- α-cristobalite SiO$_2$(101) slab terminated with F at an areal density of 4.9 nm⁻², etch step (*O)3SiF + H(g) → (*O)2SiF• + *OH (H• breaking the Si-O back bond, from the O side), 1.63 nm² slab model: transition-state theory on rev-vdW-DF2//r2SCAN+rVV10 (remark: r2SCAN+rVV10 missed its lab check on barriers; a lower path may exist; semilocal DFT tends to lower or remove radicals' barriers) log10 of the rate of crossing the barrier in s⁻¹ (from the gas at 1 Torr, per free site, 25 °C) -18.9, log10 of the rate of crossing the barrier in s⁻¹ (from the gas at 1 Torr, per free site, 250 °C) -8.6, log10 of the rate of crossing the barrier in s⁻¹ (from the gas at 1 Torr, per free site, 600 °C) -3.1